Simulation summary

B(Mg) in rock-salt magnesium oxide (q = -1, C_4v) was studied in HSE06 at r2SCAN's lattice, where its bond length B-O (at the defect) equals 1.342 Å.